Compound	Case	Method	Remark	Result
adsorbed Al(CH3)F2 on Mo(111)	-	RPBE//rev-vdW-DF2	the same calculation in rev-vdW-DF2 missed its lab check	adsorption energy (negative values indicate binding) -2.14 eV; formation energy ΔE_f with respect to solid aluminum and gaseous CH4, HF and H2 -4.02 eV
acetylacetone (enol) adsorbed on dried amorphous SiO2, with strained, exposed Si and 1.4 free OH per nm²	not dissociated, surface concentration 0.69E14 cm-2	ωB97M-V//r²SCAN+rVV10	the same calculation in r2SCAN+rVV10 missed its lab check; one small patch, and a learned potential made the glass; the surface is metastable, as it has a lower form; at best metastable, as a reacted form is lower in r2SCAN+rVV10	E_ads (negative for stable adsorption) -1.81 eV
tBuNH2 adsorbed on bare anatase TiO2(101)	not dissociated, surface concentration 0.86E14 cm-2	r²SCAN+rVV10	-	E_ads (negative for stable adsorption) -1.57 eV
AlCl3 adsorbate on hydroxylated hexagonal wurtzite ZnO(10-10) with surface densities of 3.0 nm⁻² terminal OH, 3.0 nm⁻² bridging OH and 3.0 nm⁻² H2O	not dissociated, surface concentration 0.75E14 cm-2	HSE06-D3//r²SCAN+rVV10	not checked against measurements; counts from the monomer, though the vapour can be largely dimers; a bond of the surface opens	E_ads (negative for stable adsorption) -2.74 eV
SiH(NMe2)3 adsorbed on amorphous Si3N4 with 4.3 NH2 and 4.3 NH per nm²	not dissociated, surface concentration 0.86E14 cm-2	HSE06-D3//r²SCAN+rVV10	not checked against measurements; one small patch, and a learned potential made the glass; the surface is metastable, as it has a lower form	E_ads (negative for stable adsorption) -0.93 eV
H adatom on amorphous HfO2 with 6.7 OH/nm²	θ = 0.84 nm⁻²	r²SCAN+rVV10 in VASP	not checked against measurements; one small patch, and a learned potential made the glass	E_ads (negative for stable adsorption) -0.72 eV; ΔE_ads relative to ½ H2(g) 1.62 eV
O2 adsorbed on Ir(111) precovered with 1.2 (MeCp) per nm²	1.61 nm² cell	RPBE//rev-vdW-DF2	the same calculation in rev-vdW-DF2 missed its lab check on clean surfaces	adsorption energy (negative values indicate binding) -0.93 eV
Ru(EtCp)2 adsorbed on hydroxylated monoclinic ZrO2(-111), with 4.5 bridging OH per nm²	not dissociated, surface concentration 0.75E14 cm-2	RPBE-D3//r²SCAN+rVV10	not checked against measurements	E_ads (negative for stable adsorption) -0.98 eV